Q: What does r2SCAN+rVV10 give for boron-doped zinc blende AlN, 4.17 at.% on the cation sublattice (cell and ions relaxed to zero stress, single Al$_{46}$B$_2$N$_{48}$ SQS cell) (remark: the same calculation in HSE06 missed its lab check)?
A: The computed band gap (counting any defect levels) is 3.9 eV.

Task: estimate the transition-state theory on ωB97M-V//r2SCAN+rVV10 result for the reaction O-H* + Hf(MeCp)2Me2 → O-Hf(MeCp)2Me* + CH4 (Hf(MeCp)2Me2 = dimethylbis(methylcyclopentadienyl)hafnium) on hydroxylated m-ZrO$_2$($\bar{1}$11) surface (4.5 bridging OH/nm²) (lateral cell area 1.33 nm², under 10 Pa of gas) (remark: r2SCAN+rVV10 missed its lab check on sticking probabilities; a lower path may exist).
Answer: Arrhenius activation energy of the reaction from the adsorbed state (250 °C) 0.61 eV, log10 of the rate constant of the reaction from the adsorbed state in s⁻¹ (250 °C) 5.7, log10 of the reverse rate constant in s⁻¹ (250 °C) -9.5 and log10 of the reaction probability per collision (250 °C) -1.3

Task: estimate the HSE06 on r2SCAN geometries result for an O atom (bonded to 2 In and 2 Zn; 3.70 Å from the defect) at an O vacancy holding one H (charge +1; as H on metal; the missing O was bonded to 2 In, 1 Ga and 1 Zn; nearest metals In at 2.0 Å, In at 2.2 Å, Zn at 2.5 Å, Ga at 2.8 Å and Zn at 3.6 Å) in amorphous In-Ga-Zn-O (In:Ga:Zn = 5:1:3) (remark: such values missed their lab check; a learned potential made the glass; the structure isn't a minimum in HSE06; the sign means little, as η is near 1).
Answer: quadrupole coupling C_Q of ¹⁷O -2.52 MHz

Q: What does PBEsol on r2SCAN+rVV10 geometries give for Ga in place of Al at the 180° domain wall on (10-10) in wurtzite AlN (the zigzag inversion boundary IDB*, charge 0, one defect per 93 Å² of wall, wall moving held flat) (remark: not checked against measurements)?
A: The barrier for the wall to step through the defect (easier direction) is 2.922 eV, the barrier for the wall to step through the defect (harder direction) is 2.942 eV, the highest overall climb for the wall to pass the defect (easier direction) is 2.983 eV, the highest overall climb for the wall to pass the defect (harder direction) is 2.984 eV and the barrier for the same area of wall without the defect is 2.868 eV.

Q: What does r²SCAN give for heavily silicon-doped GaN (P63mc, 2.78% of the nitrogen replaced, 1.2×10²¹ dopant atoms/cm³) (periodically repeated neutral dopants, lattice constants fixed at the undoped r2SCAN values) (remark: not checked against measurements)?
A: The mean linear lattice strain if the cell were freed is 0.690 %, the lattice strain along c if the cell were freed is 0.932 %, the lattice strain perpendicular to c if the cell were freed is 0.569 %, the linear lattice strain per dopant density is 5.66 Å³ and the computed change in the band gap from the dopants' lattice strain alone is -0.151 eV.

Q: What does r2SCAN+rVV10 give for Gd-doped tetragonal (P42/nmc) Hf$_{0.5}$Zr$_{0.5}$O$_2$ with Gd on 6.25% of cation sites and compensating vacancies on 1.56% of O sites (lattice-matched to the polar phase's (111) plane under +1% biaxial strain, own minimum-energy orientation, cation disorder from a single Hf$_{15}$Zr$_{15}$Gd$_2$O$_{63}$ SQS) (remark: not checked against measurements; the tetragonal cell is distorted, and is tetragonal only on average)?
A: The shortest edge of the pseudocubic cell is 5.111 Å, the middle edge of the pseudocubic cell is 5.115 Å and the longest edge of the pseudocubic cell is 5.209 Å.

Q: What does optB88-vdW//rev-vdW-DF2 give for the reaction N2H4* + Cl* → NH2NH* + HCl* on Ru(0001) precovered with 6.9 Cl per nm² (1.02 nm² cell) (remark: the same calculation in rev-vdW-DF2 missed its lab check on clean surfaces' barriers; the barrier may be too high, as the path starts above the reactants' lowest state)?
A: The activation barrier from the separately adsorbed reactants is 1.47 eV.

Task: estimate the LAK on r2SCAN geometries result for a Ga atom (neighbours O at 1.83, 1.83 and 1.85 Å; H at 1.64 Å; nearest metal In at 3.09 Å; 1.64 Å from the defect) at an O vacancy holding one H (charge +1; as H on metal; the missing O was bonded to 1 In, 1 Ga and 1 Zn; nearest metals Ga at 1.7 Å, Zn at 1.9 Å, In at 2.9 Å, Zn at 3.5 Å and Ga at 3.5 Å) in amorphous In-Ga-Zn oxide (In:Ga:Zn = 1:2:1) (remark: such values missed their lab check; a learned potential made the glass; includes a lasting rearrangement of the glass).
Answer: quadrupole coupling C_Q of ⁷¹Ga 3.7 MHz and field-gradient asymmetry η 0.52